{"compound": "amorphous Ga-Zn oxide (Ga:Zn = 5:1)", "system": "O atom (neighbours Ga at 1.83 Å (which has 4 O), Ga at 1.87 Å (5 O), Ga at 1.88 Å (4 O)), defect-free, quenched sample 4, 1 eV broadening, energy scale calibrated to ZnO's measured peak", "method": "r²SCAN with a full core hole", "remark": "such values missed their lab check; a learned potential made the glass", "oxygen K-edge XAS onset (0.25 Mb cross-section threshold) [eV]": 533.39, "O K-edge XAS intensity-weighted average energy (IWAE, 528–548 eV) [eV]": 538.89, "O K-edge XAS peak position (1st of 2 peaks) [eV]": 536.1, "O K-edge XAS peak position (peak 2 of 2) [eV]": 538.5}
{"compound": "amorphous In-Ga oxide (In:Ga = 2:1)", "system": "O atom (neighbours In at 2.06 Å (which has 6 O), In at 2.11 Å (5 O), In at 2.13 Å (7 O)), defect-free, quenched sample 3, 1 eV broadening, energy scale calibrated to ZnO's measured peak", "method": "r²SCAN with a full core hole", "remark": "such values missed their lab check; a learned potential made the glass", "oxygen K-edge XAS onset (0.25 Mb cross-section threshold) [eV]": 531.18, "O K-edge XAS intensity-weighted average energy (IWAE, 528–548 eV) [eV]": 538.47, "O K-edge XAS peak position (1st of 2 peaks) [eV]": 533.0, "O K-edge XAS peak position (peak 2 of 2) [eV]": 537.7}
{"compound": "a-InGaZnO (In:Ga:Zn = 1:4:1)", "system": "O atom (neighbours Ga at 1.84 Å (which has 4 O), Ga at 1.87 Å (4 O), Zn at 2.00 Å (4 O), In at 2.34 Å (5 O)), defect-free, quenched sample 5, 1 eV broadening, energy scale calibrated to ZnO's measured peak", "method": "r²SCAN with half a core hole", "remark": "such values missed their lab check; a learned potential made the glass", "oxygen K-edge XAS onset (0.25 Mb cross-section threshold) [eV]": 532.92, "O K-edge XAS intensity-weighted average energy (IWAE, 528–548 eV) [eV]": 539.34, "O K-edge XAS peak position (1st of 2 peaks) [eV]": 535.9, "O K-edge XAS peak position (peak 2 of 2) [eV]": 538.0}
{"compound": "amorphous InZnO_x (In/Zn = 1/3)", "system": "O atom (neighbours Zn at 1.99 Å (which has 4 O), Zn at 2.00 Å (4 O), Zn at 2.06 Å (4 O), In at 2.20 Å (4 O); 2.74 Å from the defect) at an O vacancy (charge +2; the missing O was bonded to 1 In and 3 Zn; nearest metals Zn at 2.3 Å, Zn at 2.3 Å, Zn at 2.5 Å, In at 2.5 Å and Zn at 3.1 Å), 1 eV broadening, energy scale calibrated to ZnO's measured peak", "method": "LAK with a full core hole on r²SCAN geometries", "remark": "such values missed their lab check; a learned potential made the glass; includes a lasting rearrangement of the glass", "oxygen K-edge XAS onset (0.25 Mb cross-section threshold) [eV]": 531.44, "O K-edge XAS intensity-weighted average energy (IWAE, 528–548 eV) [eV]": 538.38, "O K-edge XAS peak position (1st of 3 peaks) [eV]": 533.0, "O K-edge XAS peak position (peak 2 of 3) [eV]": 536.6, "hν at O K-edge XAS peak 3 of 3 [eV]": 541.3}
{"compound": "a-InGaZnO (In:Ga:Zn = 1:1:2)", "system": "O atom (neighbours Ga at 1.94 Å (which has 4 O), Zn at 2.00 Å (4 O), Zn at 2.02 Å (3 O), Zn at 2.04 Å (4 O); 2.5 Å from the defect) at an O vacancy (charge 0; the missing O was bonded to 2 In and 2 Zn; nearest metals Zn at 1.6 Å, In at 1.9 Å, In at 2.4 Å, Zn at 2.6 Å and Ga at 3.3 Å), 1 eV broadening, energy scale calibrated to ZnO's measured peak", "method": "LAK with a full core hole on r²SCAN geometries", "remark": "such values missed their lab check; a learned potential made the glass", "oxygen K-edge XAS onset (0.25 Mb cross-section threshold) [eV]": 532.34, "O K-edge XAS intensity-weighted average energy (IWAE, 528–548 eV) [eV]": 538.50, "O K-edge XAS peak position (1st of 2 peaks) [eV]": 534.5, "O K-edge XAS peak position (peak 2 of 2) [eV]": 544.8}
{"compound": "amorphous GaZnO_x (Ga/Zn = 1/5)", "system": "O atom (neighbours Ga at 1.86 Å (which has 4 O), Zn at 2.00 Å (4 O), Zn at 2.01 Å (4 O), Zn at 2.16 Å (4 O)), defect-free, quenched sample 3, 1 eV broadening, energy scale calibrated to ZnO's measured peak", "method": "r²SCAN with a full core hole", "remark": "such values missed their lab check; a learned potential made the glass", "oxygen K-edge XAS onset (0.25 Mb cross-section threshold) [eV]": 532.03, "O K-edge XAS intensity-weighted average energy (IWAE, 528–548 eV) [eV]": 538.67, "O K-edge XAS peak position (1st of 3 peaks) [eV]": 533.7, "O K-edge XAS peak position (peak 2 of 3) [eV]": 537.4, "hν at O K-edge XAS peak 3 of 3 [eV]": 542.9}
{"compound": "a-InGaZnO (In:Ga:Zn = 1:3:2)", "system": "O atom (neighbours Ga at 1.84 Å (which has 4 O), Zn at 1.90 Å (3 O), Zn at 2.13 Å (4 O), In at 2.37 Å (6 O); 3.01 Å from the defect) at an O vacancy (charge +2; the missing O was bonded to 1 In, 1 Ga and 1 Zn; nearest metals Zn at 2.4 Å, In at 2.9 Å, Ga at 3.2 Å, Ga at 3.3 Å and Ga at 3.4 Å), 1 eV broadening, energy scale calibrated to ZnO's measured peak", "method": "LAK with a full core hole on r²SCAN geometries", "remark": "such values missed their lab check; a learned potential made the glass", "oxygen K-edge XAS onset (0.25 Mb cross-section threshold) [eV]": 532.29, "O K-edge XAS intensity-weighted average energy (IWAE, 528–548 eV) [eV]": 538.35, "O K-edge XAS peak position (1st of 2 peaks) [eV]": 534.9, "O K-edge XAS peak position (peak 2 of 2) [eV]": 545.0}
{"compound": "a-InGaZnO (In:Ga:Zn = 4:1:1)", "system": "O atom (of a hydroxyl; neighbours Ga at 2.12 Å (which has 5 O), In at 2.19 Å (6 O), In at 2.29 Å (6 O); H at 0.986 Å; 0.99 Å from the defect) at interstitial H (charge +1; as a hydroxyl; nearest metals Ga at 2.7 Å, Ga at 2.7 Å, In at 2.8 Å, In at 2.8 Å and In at 3.0 Å), 1 eV broadening, energy scale calibrated to ZnO's measured peak", "method": "LAK with a full core hole on r²SCAN geometries", "remark": "such values missed their lab check; a learned potential made the glass", "oxygen K-edge XAS onset (0.25 Mb cross-section threshold) [eV]": 533.45, "O K-edge XAS intensity-weighted average energy (IWAE, 528–548 eV) [eV]": 539.63, "O K-edge XAS peak position (1st of 2 peaks) [eV]": 535.1, "O K-edge XAS peak position (peak 2 of 2) [eV]": 539.4}
{"compound": "amorphous In-Ga-Zn oxide (In:Ga:Zn = 2:3:1)", "system": "O atom (neighbours Ga at 1.83 Å (which has 4 O), Zn at 1.93 Å (4 O), Zn at 2.02 Å (4 O), Zn at 2.19 Å (5 O)), defect-free, quenched sample 2, 1 eV broadening, energy scale calibrated to ZnO's measured peak", "method": "LAK with a full core hole on r²SCAN geometries", "remark": "such values missed their lab check; a learned potential made the glass", "oxygen K-edge XAS onset (0.25 Mb cross-section threshold) [eV]": 532.62, "O K-edge XAS intensity-weighted average energy (IWAE, 528–548 eV) [eV]": 538.31, "O K-edge XAS peak position (1st of 2 peaks) [eV]": 535.3, "O K-edge XAS peak position (peak 2 of 2) [eV]": 543.3}
{"compound": "amorphous InGaZnO4 of low density (5.53 g/cm³)", "system": "mean spectrum of 64 random O atoms, defect-free, 1 eV broadening, energy scale calibrated to ZnO's measured peak", "method": "LAK with a full core hole on r²SCAN geometries", "remark": "such values missed their lab check; a learned potential made the glass", "oxygen K-edge XAS onset (0.25 Mb cross-section threshold) [eV]": 531.89, "O K-edge XAS intensity-weighted average energy (IWAE, 528–548 eV) [eV]": 538.50, "position of the only O K-edge absorption peak [eV]": 534.2}
{"compound": "amorphous GaZnO_x (Ga/Zn = 1/1)", "system": "O atom (neighbours Ga at 1.83 Å (which has 4 O), Zn at 1.94 Å (4 O), Zn at 2.01 Å (5 O); 1.5 Å from the defect) at an O vacancy (charge +2; the missing O was bonded to 4 Zn; nearest metals Zn at 1.8 Å, Zn at 2.1 Å, Zn at 2.4 Å, Zn at 2.5 Å and Ga at 3.0 Å), 1 eV broadening, energy scale calibrated to ZnO's measured peak", "method": "r²SCAN with a full core hole", "remark": "such values missed their lab check; a learned potential made the glass", "oxygen K-edge XAS onset (0.25 Mb cross-section threshold) [eV]": 531.85, "O K-edge XAS intensity-weighted average energy (IWAE, 528–548 eV) [eV]": 538.68, "O K-edge XAS peak position (1st of 4 peaks) [eV]": 534.9, "O K-edge XAS peak position (peak 2 of 4) [eV]": 537.0, "hν at O K-edge XAS peak 3 of 4 [eV]": 542.8, "O K-edge XAS peak position (4th of 4 peaks) [eV]": 545.8}
{"compound": "amorphous InZnO_x (In/Zn = 1/2)", "system": "O atom (neighbours Zn at 1.97 Å (which has 4 O), Zn at 2.01 Å (4 O), In at 2.15 Å (6 O), Zn at 2.20 Å (4 O); 3.18 Å from the defect) at an O vacancy (charge 0; the missing O was bonded to 2 In and 2 Zn; nearest metals In at 1.7 Å, Zn at 2.1 Å, Zn at 2.4 Å, In at 2.6 Å and Zn at 3.2 Å), 1 eV broadening, energy scale calibrated to ZnO's measured peak", "method": "r²SCAN with a full core hole", "remark": "such values missed their lab check; a learned potential made the glass; it may ionize in a larger cell", "oxygen K-edge XAS onset (0.25 Mb cross-section threshold) [eV]": 531.59, "O K-edge XAS intensity-weighted average energy (IWAE, 528–548 eV) [eV]": 538.47, "O K-edge XAS peak position (1st of 4 peaks) [eV]": 533.0, "O K-edge XAS peak position (peak 2 of 4) [eV]": 536.8, "hν at O K-edge XAS peak 3 of 4 [eV]": 539.0, "O K-edge XAS peak position (4th of 4 peaks) [eV]": 543.8}